FeSn2 (I4/mcm) by DFT-r2SCAN => ρ_calc 8.45 g/cc, signed distance to the hull of all other phases (positive above) 124 meV per atom, energy of cohesion 3.60 eV per atom, DOS at the Fermi level 0.18 per eV per atom